formula & space group & case & theory & remark & result \\
\hline
amorphous Al$_{2}$O$_{3}$ with 7.2 F atoms/nm² & - & surface Al atom (bonded to 2 F and O, and to F of the adsorbate; 0.1 Å above the adsorbate-free surface's top heavy atom) beside reacted SiF4 (split into F3Si (on Al, F and O) and F (on Al)), coverage 0.90 × 10¹⁴ cm⁻² & PBEsol ΔSCF on r2SCAN+rVV10 geometries & its lab check passed, but had no case like this; one small patch, and a learned potential made the glass; the surface is metastable, as it has a lower form; its calibration, in a metal, may not carry over; other products may be lower & Al 2p3/2 XPS peak position on a binding-energy scale zeroed at the adsorbate-free surface's vacuum level and calibrated with one measured line 80.84 eV \\
NiAl(110) (clean surface) & - & N atom (bonded to 2 C and Si, and to Al of the surface; one of 2 alike) of intact adsorbed SiMe2(NMe2)2, coverage 1.08 × 10¹⁴ cm⁻² & PBEsol ΔSCF on r2SCAN+rVV10 geometries & its lab check passed, but had no case like this; the hole is probably overscreened in this small cell & nitrogen 1s electron binding energy below the Fermi level after calibration against a single experimental peak 399.95 eV \\
polar o-ZrO$_{2}$ co-doped on the cation sublattice with Al (6.25%) and Ta (6.25%) & - & (001) film, equibiaxial strain 0%, one SQS realization, cell contents Zr$_{28}$Al$_{2}$Ta$_{2}$O$_{64}$ & LDA & not checked against measurements & a-axis lattice parameter 5.208 Å; lattice constant b 4.977 Å; cell length c 5.006 Å \\
wurtzite ZnO with Sr on 16.7% of the cation sites & - & stress-free, one quasi-random Zn40Sr8O48 cell & r2SCAN+rVV10 & - & CN_eff(Zn) 4.0; mean bond distance of Zn to its bonded neighbours 1.978 Å; CN_eff(Sr) 4.1; mean bond distance of Sr to its bonded neighbours 2.362 Å; CN_eff(O) 3.6; mean bond distance of O to its bonded neighbours 1.993 Å \\
amorphous InGaZnO4 of low density (4.75 g/cm³) & - & Ga atom (bonded to 5 O; 3.35 Å from the defect) at an O vacancy holding one H (charge +1; as H on metal; the missing O was bonded to 1 In, 1 Ga and 2 Zn; nearest metals Zn at 1.7 Å, Zn at 1.9 Å, Ga at 2.2 Å, In at 2.5 Å and Zn at 3.1 Å) & HSE06 on r2SCAN geometries & such values missed their lab check; a learned potential made the glass & gallium-71 quadrupolar coupling C_Q 18.6 MHz \\
clean W(110) surface & - & MoO2Cl2 adsorbed on a full inhibitor layer of butylphosphonic acid (bound by BuPO3H2 → PC4H10O3* + ½ H2; 5.4 per nm²), less one molecule per cell,, 1.48 nm² supercell & r2SCAN+rVV10 & not checked against measurements; it binds more strongly between the inhibitors; the adsorbed precursor is ionized, so this holds only at about one per cell; the reference layer relaxed to a lower form & energy change on adsorption of the intact molecule (negative if bound) -1.49 eV \\
inward migration of atomic carbon at the (100) surface of palladium & - & 1.6 C atoms per nm², from the lowest-energy adsorption site to the lowest-energy subsurface site at depth ≤ 2.15 Å & rev-vdW-DF2 + harmonic transition-state theory & - & log₁₀(k/s⁻¹) at 200 °C -1.9; log₁₀(k/s⁻¹) at 300 °C 0.7; log₁₀(k/s⁻¹) at 400 °C 2.5 \\
Cu(111) carrying one adatom & - & reaction CuCl(CNCH3)* → CuCl(CNCH3)(g) at the added Cu atom (originally bonded to 3 Cu), 1.37 nm² surface cell & rev-vdW-DF2//r2SCAN+rVV10 & not checked against measurements & E$_{des}$ of the etch product 1.39 eV \\
amorphous In-Zn oxide (In:Zn = 1:3) & - & In atom (neighbours O at 2.17, 2.23, 2.23, 2.25, 2.28 and 2.31 Å; nearest metal Zn at 2.89 Å; 4.71 Å from the defect) at an O vacancy (charge +1; the missing O was bonded to 1 In and 3 Zn; nearest metals In at 1.9 Å, Zn at 2.2 Å, Zn at 2.5 Å, Zn at 2.5 Å and In at 3.3 Å) & r2SCAN & not checked against measurements; a learned potential made the glass; it may ionize in a larger cell; this method's Ga and In couplings were 30 to 70% too small in two measured radicals; the isotropic part lacks core polarization; this form is never the stable one in HSE06 & isotropic hyperfine constant A$_{iso}$ of ¹¹⁵In 274 MHz; weakest principal hyperfine coupling to the indium-115 nucleus 273 MHz; ¹¹⁵In A-tensor principal value (middle by absolute value) 274 MHz; ¹¹⁵In HFCC (largest-magnitude principal component) 276 MHz \\
mono-H-terminated Si(111), one H per top-layer Si & - & etch step (*Si)2SiCl2 → the surface without it + SiCl2(g) (SiCl2 leaving; once the site has reacted with 1 HCl), 1.15 nm² surface cell & r2SCAN+rVV10 & not checked against measurements & ΔE to the adsorbed final state, prior to desorption 2.68 eV \\
a free-standing (001) film of 6 cation layers cut from monoclinic (P21/c) HfO2 & - & with 1 × (O replaced by NH) on each face per 26 Å² cell & r2SCAN+rVV10 & not checked against measurements & average M–NH bond length for surface NH coordinated to 2 cations 2.11 Å; average Bader charge per surface NH group with 2 cation neighbors -1.17 e; avg. bond length of surface O (CN = 2) 2.02 Å; average Bader charge of 2-fold coordinated surface O -1.29 e; avg. bond length of surface O (CN = 3) 2.04 Å; average Bader charge of 3-fold coordinated surface O -1.28 e \\
gaseous Sb(CF3)Cl2 & - & - & PBE0-D3(BJ) & - & total dipole moment 2.51 D; HOMO level -8.30 eV; calculated HOMO-LUMO energy gap 6.08 eV; zero-point vibrational energy 42.1 kJ mol⁻¹; absolute entropy at 298 K (standard state) 399 J/(mol K); harmonic frequency of the strongest IR band 1130 cm^-1 \\
gas-phase dissociation SiCpH2 → SiCpH + H & - & - & B2GP-PLYP-D3(BJ)//ωB97X-D3(BJ) & not checked against measurements & bond dissociation energy (BDE) at 0 K 2.14 eV \\
interstitial H near the interface of SiO$_{2}$ with the ±c faces of 4H-SiC & - & 4.1 Å into the amorphous SiO2 from interface 2, the C face, (000-1), of 4H-SiC against SiO2, bonded to 1 O at charge +1, bonded to 1 Si at charge -1 & HSE06 & one site in one model; a metastable level; this method missed its lab check & 0/-1 trap level above the valence band edge of 4H-SiC 2.16 eV; E$_{CBM}$ − ε(0/-1) in 4H-SiC 0.97 eV; defect level (0/-1) above E$_{V}$ of a-SiO$_{2}$ 4.36 eV; E$_{C}$ − E$_{t}$ (0/-1, a-SiO$_{2}$) 3.11 eV \\
P at the Σ5 (001) twist grain boundary in fcc Ir & - & one solute atom per 0.74 nm² & r2SCAN & this method missed its lab check & solute binding energy at the most stable site relative to a substitutional site in bulk Ir, negative if bound -1.62 eV \\
coherent rutile TiO$_{2}$/GeO$_{2}$ multilayer with periodic (110) stacking & - & 1 and 3 cation planes in turn, stress-free, space group Pmmm, the ideal rutile cell's axes a ≤ b & r2SCAN+rVV10 & this method missed its lab check; functionals disagree on whether it's polar; undoped rutile TiO2 comes out much too soft & soft phonon frequency for polarization along a 280 cm^-1; soft-mode frequency (E ∥ b) 280 cm^-1; ω$_{soft}$ (E ∥ c) 42 cm^-1; proportion of the ionic dielectric response along a arising from the soft phonon 0.18; soft-mode fraction of the ionic dielectric constant along b 0.18; c-axis soft-mode contribution normalized to the c-axis ionic dielectric constant 0.89 \\
charge-compensated Y/Sc co-doped polar orthorhombic Hf$_{0.5}$Zr$_{0.5}$O$_{2}$ (Pca2_1) with Y on 6.25% and Sc on 6.25% of cation sites and vacancies on 3.12% of O sites & - & no applied stress, Hf$_{14}$Zr$_{14}$Y$_{2}$Sc$_{2}$O$_{62}$ quasirandom supercell (one configuration), homogeneous reversal via polar-spacer layer interchange & r2SCAN+rVV10 & not checked against measurements; the polar phase is strongly distorted & energy barrier for polarization reversal 42.2 meV per formula unit; energy difference between the reversed and initial states at fixed dopant positions 36.4 meV per formula unit; P$_{s}$ along c (ΔP/2) 35.9 μC/cm2 \\
reaction Ta(HN(CH3)2)(N(CH3)2)4N* → Ta(N(CH3)2)4N* + HN(CH3)2* on N-terminated ε-TaN(10-11) & - & - & optB88-vdW//rev-vdW-DF2 & the same calculation in rev-vdW-DF2 missed its lab check & forward activation barrier from the adsorbed reactant 0.19 eV \\
TS for inward diffusion of Cl at Al-terminated RuAl(100) & - & θ_Cl = 1.4 atoms/nm², between the lowest energy minima in the depth ranges 0–2.15 Å and 2.15–4.3 Å & rev-vdW-DF2 & the saddle leads to a state with a displaced host atom & maximal displacement magnitude among host atoms 1.52 Å; host strain energy E$_{strain}$ 5.10 eV \\
amorphous InZnO_x (In/Zn = 1/1) & - & Zn atom (bonded to 4 O; 3.98 Å from the defect) at an O vacancy (charge 0; the missing O was bonded to 4 In; nearest metals In at 1.7 Å, In at 2.2 Å, In at 2.3 Å, In at 2.6 Å and Zn at 3.1 Å) & HSE06 on r2SCAN geometries & such values missed their lab check; a learned potential made the glass; includes a lasting rearrangement of the glass & ⁶⁷Zn NMR quadrupolar coupling parameter C_Q 19.1 MHz \\
one tin atom on an unsupported, defect-free monolayer of InSe & - & - & r2SCAN+rVV10 & not checked against measurements & permeation barrier across the sheet, referenced to the landing site 1.51 eV \\
organosilicate glass (SiCOH) with one methyl group to three Si (modelled as Si30C10O55H30) & - & one He atom, at one cell's lowest site, centred 2.98 Å from the nearest atom of the undisturbed glass, closest contact He to O 2.99 Å & rev-vdW-DF2 on r2SCAN+rVV10 geometries & not checked against measurements; the glass is a bond-switching model & energy of solution from the gas phase (negative if energetically favourable) -0.05 eV \\
the gas-phase dissociation SiH3(iPr) → SiH2(iPr) + H & - & - & PBE0-D3(BJ)//ωB97X-D3(BJ) & not checked against measurements & bond dissociation energy (BDE) at 0 K 3.72 eV \\
zinc-blende GaAs & F-43m & Ti migration by the interstitial mechanism, path: the lowest for long-range travel, charge +1 & HSE06 & - & E$_{m}$ 1.55 eV \\